Computed values

crystal; case; functional; remark; result
amorphous Ga-Zn mixed oxide with a molar Ga-to-Zn ratio of 2:1; "O atom (neighbours Ga at 1.81 Å (which has 4 O), Zn at 1.93 Å (4 O), Ga at 1.93 Å (5 O); 3.43 Å from the defect) at an O vacancy (charge +2; the missing O was bonded to 2 Ga and 1 Zn; nearest metals Ga at 1.9 Å, Ga at 2.0 Å, Zn at 2.0 Å, Zn at 3.2 Å and Ga at 3.3 Å)"; HSE06 ΔSCF on r2SCAN geometries; "not checked against measurements; a learned potential made the glass; includes a lasting rearrangement of the glass; without the cell's charged background, about 0.2 eV higher per unit of positive charge"; O 1s XPS binding energy shift vs. the mean over O atoms in the defect-free film -0.46 eV
monoclinic HfO2(001) on amorphous SiO2; "O atom (bonded to 4 Hf at 2.11 to 2.19 Å; 3.1 Å from the defect's centre; 2.7 Å into the monoclinic HfO2 from the interface) at an O vacancy (charge -2; 3.5 Å into the monoclinic HfO2 from the interface) in a stack"; HSE06 ΔSCF; "atoms' shifts narrowly missed their lab check; one small model of the interface"; O 1s BE shift vs. the mean BE inside defect-free m-HfO₂ -0.13 eV
nitrided SiO₂/Si(001); "O atom (bonded to 2 Si at 1.62 to 1.64 Å with an angle of 129°; 2.8 Å from the defect's centre; 4.9 Å into the amorphous SiO2 from the interface) at a Si dangling bond (backed by three O) with added OH (charge 0; 5.4 Å into the amorphous SiO2 from the interface) in a stack"; r2SCAN ΔSCF on HSE06 geometries; "atoms' shifts narrowly missed their lab check; one small model of the interface"; O 1s XPS peak shift toward higher binding energy from the average position inside the amorphous SiO₂ before the defect is introduced 0.37 eV
amorphous SiO2 between TiN(001) electrodes with 1.7 more O per nm²; "O atom (bonded to 2 Si at 1.68 to 1.71 Å and 1 Ti at 2.54 Å; 2.3 Å from the defect's centre; 2.3 Å into the amorphous SiO2 from the electrode's outer plane) at an O vacancy (2.0 Å into the amorphous SiO2 from the electrode's outer plane) in a stack"; LAK ΔSCF on r2SCAN geometries; "atoms' shifts narrowly missed their lab check; one small model of the interface; the shift's zero is unsure by a few tenths of an eV"; O 1s XPS peak shift toward higher binding energy relative to the mean line of defect-free a-SiO₂ at 3–5.5 Å from the metal -0.20 eV
clean Ag(111) surface; "O atom (in ClMoO2; bonded to Mo, and to Ag of the surface) of the adsorbed product of the step MoO2Cl2 → MoO2Cl* + Cl*, coverage 0.87 × 10¹⁴ cm⁻²"; r2SCAN ΔSCF on r2SCAN+rVV10 geometries; "not checked against measurements; the product may have lower forms"; "O 1s binding energy shift relative to O bonded to Mo in gas-phase MoO₂Cl₂ (work function of the adsorbate-free surface added) -3.97 eV; O 1s BE shift, initial-state part (adsorbate-free surface WF added, reference: O bonded to Mo in gas-phase MoO₂Cl₂) -0.85 eV; O 1s BE shift due to final-state effects, referenced to O bound to Mo in MoO₂Cl₂ vapor (WF of the adsorbate-free surface added to the BE) -3.12 eV"
Si(001) with an overlayer of Si₄O₅N₂; "O atom (bonded to 2 Si at 1.62 to 1.67 Å with an angle of 129°; 1.9 Å from the defect's centre; 5.2 Å into the amorphous Si4O5N2 from the other interface) at a Si dangling bond (backed by two N and one O) with added F (charge 0; 4.1 Å into the amorphous Si4O5N2 from the interface) in a stack"; r2SCAN ΔSCF on HSE06 geometries; "atoms' shifts narrowly missed their lab check; one small model of the interface"; O 1s XPS peak shift toward higher binding energy from the average position inside the amorphous Si₄O₅N₂ before the defect is introduced 0.53 eV
TiN(111)/o-Hf₀.₅Zr₀.₅O₂/TiN(111) capacitor with 5.6 excess O atoms/nm²; "O atom (bonded to 1 Ti at 1.91 Å and 2 Zr at 2.01 to 2.13 Å; 2.5 Å from the defect's centre; 1.9 Å into the orthorhombic Hf0.5Zr0.5O2 from the electrode's outer plane that the polarization points away from) at interstitial O (1.5 Å into the orthorhombic Hf0.5Zr0.5O2 from the electrode's outer plane that the polarization points away from) in a stack"; PBEsol ΔSCF on r2SCAN geometries; "atoms' shifts narrowly missed their lab check; one small model of the interface; the oxide has a head-to-head domain wall; includes a wider rearrangement of the stack; atoms move off their sites"; "O 1s core-level shift (CLS) referenced to the same atom in the defect-free cell -0.84 eV; O 1s initial-state shift referenced to the same atom without the defect -1.06 eV; ΔE_B^final(O 1s), screening term only, vs. the same atom without the defect 0.22 eV"
amorphous Ga-Zn oxide (Ga:Zn = 1:2); "O atom (neighbours Ga at 1.81 Å (which has 3 O), Ga at 1.85 Å (4 O), Zn at 1.92 Å (3 O); 2.54 Å from the defect) at an O vacancy (charge 0; the missing O was bonded to 3 Ga and 1 Zn; nearest metals Ga at 1.6 Å, Ga at 1.7 Å, Ga at 2.1 Å, Zn at 2.4 Å and Ga at 3.1 Å)"; r2SCAN ΔSCF; "not checked against measurements; a learned potential made the glass"; O 1s XPS binding energy shift vs. the mean over O atoms in the defect-free film 0.89 eV
amorphous HfO2 on amorphous InGaZnO4; "O atom (bonded to 2 Ga at 1.86 to 1.91 Å, 1 Zn at 1.93 Å and 1 In at 2.27 Å; 4.5 Å from the defect's centre; 4.8 Å into the amorphous InGaZnO4 from the interface) at an O vacancy with added 2 H (charge +2; 5.1 Å into the amorphous InGaZnO4 from the interface) in a stack"; PBEsol ΔSCF on HSE06 geometries; "atoms' shifts narrowly missed their lab check; one small model of the interface; includes a wider rearrangement of the stack; the passivant doesn't stay bonded at the defect"; "O 1s core-level shift (CLS) referenced to the same atom in the defect-free cell 0.65 eV; O 1s initial-state shift referenced to the same atom without the defect 0.48 eV; ΔE_B^final(O 1s), screening term only, vs. the same atom without the defect 0.17 eV"
SiO₂(101) (α-cristobalite, single SiOH: 4.9 nm⁻²); "O atom (in C4H12NO3Si; bonded to 2 O) of the adsorbed product of the step O-SiMe2(NMe2)* + O3 → O-SiMe(NMe2)(OOOMe)* (earlier: SiMe2(NMe2)2 binds at O-H and loses NMe2 as HNMe2), coverage 0.61 × 10¹⁴ cm⁻²"; HSE06 ΔSCF on r2SCAN+rVV10 geometries; "not checked against measurements; the product may have lower forms; less sure, as electrons probably drifted into a level that the hole pulls down"; core-level O 1s binding-energy shift relative to O bonded to 2 O in gaseous O₃ -7.26 eV
amorphous In-Ga-Zn oxide (In:Ga:Zn = 1:3:2); "O atom (neighbours Ga at 1.93 Å (which has 3 O), Ga at 1.97 Å (4 O), Zn at 2.10 Å (5 O), In at 2.27 Å (5 O); 2.87 Å from the defect) at an O vacancy (charge 0; the missing O was bonded to 2 Ga and 1 Zn; nearest metals Ga at 1.5 Å, Ga at 1.5 Å, Zn at 2.0 Å, Ga at 2.9 Å and Zn at 3.5 Å)"; LAK ΔSCF on r2SCAN geometries; "not checked against measurements; a learned potential made the glass"; O 1s XPS binding energy shift vs. the mean over O atoms in the defect-free film 0.27 eV
SiO₂/4H-SiC(11-20) stack; "O atom (bonded to 2 Si at 1.61 to 1.62 Å with an angle of 116°; 4.1 Å from the defect's centre; 1.4 Å into the amorphous SiO2 from the interface) at Si on C's site (charge 0; 2.0 Å into the 4H-SiC from the interface) in a stack"; HSE06 ΔSCF; "atoms' shifts narrowly missed their lab check; one small model of the interface"; O 1s XPS peak shift toward higher binding energy from the average position inside the amorphous SiO₂ before the defect is introduced -0.83 eV
amorphous Al₂O₃ on an amorphous InGaZn₄O₇ substrate; "O atom (bonded to 3 Al at 1.73 to 1.82 Å; 3.3 Å from the defect's centre; 4.1 Å into the amorphous Al2O3 from the interface) at an O vacancy with 2 N in place of 2 O beside it (charge +5; spin moment 1 μB; 0.9 Å into the amorphous Al2O3 from the interface) in a stack"; HSE06 ΔSCF; "atoms' shifts narrowly missed their lab check; one small model of the interface; the mean of any spin-split line; includes a wider rearrangement of the stack; atoms move off their sites"; O 1s XPS peak shift toward higher binding energy from the average position inside the amorphous Al₂O₃ before the defect is introduced 1.67 eV
amorphous InGaZnO_x (In/Ga/Zn molar ratio 1/3/6); "O atom (neighbours Zn at 1.93 Å (which has 4 O), Zn at 1.97 Å (4 O), Zn at 1.98 Å (3 O), Zn at 2.01 Å (3 O); 1.94 Å from the defect) at an O vacancy with one H 4.2 Å away (charge -1; as H on metal; the missing O was bonded to 1 Ga and 3 Zn; the metals nearest to the vacant site are Zn at 1.4 Å, Zn at 1.4 Å, Zn at 1.6 Å, Zn at 3.4 Å and Zn at 3.4 Å)"; LAK ΔSCF on r2SCAN geometries; "not checked against measurements; a learned potential made the glass; metals trap two of the electrons, and in HSE06 such forms are almost never as stable as charge +1; without the cell's charged background, about 0.2 eV higher per unit of positive charge"; O 1s XPS binding energy shift vs. the mean over O atoms in the defect-free film -1.14 eV
non-crystalline InGaZnO₄ formed by cooling at 3 kelvin per picosecond; "O atom (neighbours Ga at 1.84 Å (which has 3 O), Ga at 1.85 Å (5 O), In at 2.24 Å (6 O); 3.25 Å from the defect) at an O vacancy holding one H (charge -1; as H on metal; the missing O was bonded to 2 Ga and 2 Zn; nearest metals Ga at 1.6 Å, Zn at 1.7 Å, Zn at 2.0 Å, Ga at 2.5 Å and Zn at 3.4 Å)"; LAK ΔSCF on r2SCAN geometries; "not checked against measurements; a learned potential made the glass; it may ionize in a larger cell; metals trap two of the electrons, and in HSE06 such forms are almost never as stable as charge +1; without the cell's charged background, about 0.2 eV higher per unit of positive charge"; O 1s XPS binding energy shift vs. the mean over O atoms in the defect-free film -0.79 eV
amorphous HfO2 on amorphous Al2O3; "O atom (bonded to 3 Al at 1.79 to 1.96 Å and 1 Hf at 2.39 Å; 1.9 Å into the amorphous Al2O3 from the interface) in a stack"; PBEsol ΔSCF on HSE06 geometries; "atoms' shifts narrowly missed their lab check; one small model of the interface"; "oxygen 1s binding energy minus its average over the interior of the amorphous Al₂O₃ layer 0.45 eV; O 1s binding energy shift without final-state screening, measured from the average line inside the amorphous Al₂O₃ 0.46 eV; final-state part of the O 1s CLS (vs. a-Al₂O₃ interior mean) -0.01 eV"